Calculated properties

ZrAl2CaO6 in R32 was studied in PBE, where its me* equals 1.51 mₑ. In4SeS3 in P1 (+1.5% biaxial strain in the (001) plane) was studied in r2SCAN+D3(BJ) (remark: doubtful), where its me* equals 0.29 mₑ. SnC in P63mc ((0001) biaxial strain, ε = +2%) was studied in r²SCAN, where its me* equals 0.08 mₑ. A sheet of CdSn3O4 was studied in LAK, where its me* equals 2.75 mₑ. ordered In0.5Ga0.5N in P3m1 (uniaxial strain ε = -0.5% along [0001]) was studied in revPBE, where its me* equals 0.06 mₑ. double perovskite WMgSr2O6 in I4/m (uniaxial strain ε = -0.5% along [001]) was studied in PBE (remark: doubtful), where its me* equals 1.24 mₑ. Within LAK, Pb3CdTe4 in R-3m is found to have a me* of 0.15 mₑ. Within PBE, FeAsS in P21/c is found to have a me* of 2.65 mₑ. Within vdW-DF-C09, NiBrI in R3m (remark: doubtful: the gap is so narrow that the bands may be inverted) is found to have a me* of 1.80 mₑ. Mg3Zn5O8 in Pm (+1% uniaxial strain along [001]) was studied in r²SCAN, where its me* equals 0.28 mₑ. GeSiN2O in Cc was studied in PBE, where its me* equals 0.43 mₑ. Within r²SCAN, Cd4Hg2S3Se3 in P3m1 is found to have a me* of 0.06 mₑ.